Calculations on the (105) face of ThCr2Si2-type Co2LaP2 with DFT-r2SCAN yield a work function of 3.13 eV.
With DFT-HSE06, we obtain for Al2S5SeZn3 in No. 1 (temperature: 300) a lattice thermal conductivity along the most conductive direction at 300 K from the Boltzmann transport equation with HSE06 of 10.19 W m⁻¹ K⁻¹, an isotropic average of κ_l at 300 K in the absence of isotopic disorder (HSE06 Boltzmann transport calculation) of 9.96 W m⁻¹ K⁻¹, a 4-phonon scattering normalised by total scattering for heat-transporting modes at 300 K (phonon Boltzmann equation, HSE06 hybrid DFT) of 8.7 %, a cutoff MFP giving half of the total lattice thermal conductivity at 300 K by the BTE with the HSE06 hybrid functional of 166.1 nm, a κ_ph(300 K) along a from HSE06 Boltzmann transport calculations of 9.92 W m⁻¹ K⁻¹ and a κ_lat along the b axis at 300 K from the phonon Boltzmann equation in HSE06 of 9.66 W m⁻¹ K⁻¹.
With DFT-r2SCAN, we obtain for beta-silver aluminate a heat of formation of -2.10 eV per atom.
Calculations on GdCo4B4 in P42/nmc with DFT-r2SCAN yield a V/N of 9.7 Å³ per atom.
Calculations on Cu4TiS4 in I-42m with r2SCANh yield a heat of formation of -0.78 eV per atom.
Calculations on LaMnNP in No. 129 with DFT-r2SCAN yield a highest magnetic moment on any atom of 3.57 μ_B, a volume magnetization μ_0M of 0.06 T, a magnitude of the spin polarisation of the Fermi-level density of states of 16 % and an energetic preference for ferromagnetism over the lowest-lying alternative ordering of -251 meV per magnetic atom.
With optB86b-vdW, we obtain for In2PdSr in No. 63 a heat of formation of -0.63 eV per atom.
Calculations on the (001) face of CoGa8Li2 in No. 123 (spin polarization neglected) with DFT-r2SCAN yield a specific surface energy of 0.73 J m-2.
With G0W0 from r2SCAN, we obtain for indium titanate (In2TiO5) in No. 62 a calculated E_g,dir − E_g (G0W0, no excitonic effects) of 0.03 eV.
Calculations on the (110) face of COSc4 in No. 74 with DFT-r2SCAN yield a specific surface energy of 1.24 J m-2.
With r2SCAN+U, we obtain for Li2Mn3NiO8 in No. 166 a theoretical density of 4.43 g/cc and a ΔE vs. competing phases of 18 meV/atom.
With DFT-r2SCAN, we obtain for the (100) face of LuAG (LuAG) (remark: may be polar) a specific surface energy of 2.60 J m-2.